Q: What does DD-r²SCANH give for Li5K27Si32 (space group P1)?
A: The calculated VBM–CBM gap is 2.8 eV.

Q: What does r2SCAN meta-GGA give for AlFe4Si3 (space group P4/mmm)?
A: The calculated VBM–CBM gap is 0.0 eV.

Q: What does r2SCAN meta-GGA give for Al14Ca11O32 (space group C2)?
A: The net spin moment is 0.0 Bohr magnetons per atom.

Task: estimate the r²SCANh result for Zn16PbSn15As8P24 (space group P1).
Answer: calculated VBM–CBM gap 1.4 eV

Task: estimate the r²SCAN+rVV10 result for Al3AsTe3 (space group C2221).
Answer: net spin moment 0.0 Bohr magnetons per atom

Q: What does r²SCAN+U give for cobalt orthosilicate (Co2SiO4) (space group Fd-3m) (remark: the magnetic order is undecided)?
A: The largest site-resolved magnetic moment is 2.62 Bohr magnetons, the magnetic polarization J is 1.03 T and the energy change from FM to the most stable non-FM ordering is 0.0 meV per magnetic atom.
In experiments on Co2SiO4 (olivine, Pnma), the ordered moment is 3.37 μB (single crystal, for Co, 2.5 K, Co2 site (x,1/4,z), total moment, single-crystal neutron diffraction).

Q: What does r²SCAN+rVV10 give for TlTc3Mo6 (space group P4/nmm)?
A: The net spin moment is 0.0 Bohr magnetons per atom.

Task: estimate the r2SCAN meta-GGA result for NiLa3 (space group Pnma).
Answer: average volume per atom 30 Å³ per atom

Task: estimate the r2SCAN meta-GGA result for the (111) surface plane of SnGaCo (space group F-43m) (nonmagnetic calculation).
Answer: surface energy σ 1.1 J/m^2

Q: What does HSE06 hybrid DFT give for Zn8TlTe6Se3 (space group P1)?
A: The calculated VBM–CBM gap is 0.8 eV.

Q: What does r2SCAN meta-GGA give for NbCuTlRbOTe3 (space group P21/c)?
A: The modulus of rigidity (G) is 6 GPa and the Young's modulus is 15 GPa.

Task: estimate the HSE06 hybrid DFT result for CrPb15S32 (space group I4).
Answer: heat of formation -0.3 eV atom⁻¹

Q: What does r²SCAN+rVV10 give for HgCdTeSe (space group I212121)?
A: The volumetric mass density is 6.84 g/cc, the energy above the convex hull of competing phases is 46 meV per atom and the cohesive energy E_c is 2.22 eV atom⁻¹.

Q: What does r2SCAN meta-GGA give for IrRuY2 (space group Pmma)?
A: The average volume per atom is 22 Å³ per atom.

Task: estimate the r2SCAN meta-GGA result for CsBa11Th4Au24Zn8 (space group P6/mmm).
Answer: bulk modulus B_0 53 GPa

Task: estimate the r2SCAN meta-GGA result for α-BaZr(PO4)2 (space group C2/m).
Answer: average volume per atom 15 Å³ per atom

Q: What does r2SCAN meta-GGA give for the (010) surface of ZrGa2Ge (space group Cmcm)?
A: The surface energy σ is 1.0 J/m^2.

Task: estimate the r2SCAN meta-GGA result for Pd5B2 (space group C2/c).
Answer: net spin moment 0.0 Bohr magnetons per atom

Q: What does r2SCAN meta-GGA give for Ta6TiAgS14 (space group P63/m)?
A: The largest site-resolved magnetic moment is 0.45 Bohr magnetons, the magnetic polarization J is 0.00 T, the abs(P(E_F)) is 0.00 % and the energy change from FM to the most stable non-FM ordering is -11 meV per magnetic atom.

Task: estimate the r2SCAN meta-GGA result for CoIrSi (space group Pnma).
Answer: volumetric mass density 12.66 g/cc, energy above the convex hull of competing phases 33 meV per atom, cohesive energy E_c 5.96 eV atom⁻¹ and density of states at the Fermi energy 0.47 per eV per atom

Task: estimate the r2SCAN meta-GGA result for barium metatantalate (BaTa2O6) (space group Cmcm).
Answer: average volume per atom 14 Å³ per atom

Task: estimate the r²SCAN+rVV10 result for tin monosulfide (SnS) (space group P213).
Answer: heat of formation -0.5 eV atom⁻¹
In experiments on SnS (Pnma), the formation enthalpy is -24.3 kcal/mol (298 K).

Task: estimate the r2SCAN meta-GGA result for the (11-20) surface plane of Na4CaScP3O12 (space group R3c).
Answer: surface energy σ 0.7 J/m^2

Task: estimate the RPBE result for the (001) surface plane of Cu14Ni15HfH16 (space group P4).
Answer: DFT-RPBE adsorption energy E_ads of H -0.18 eV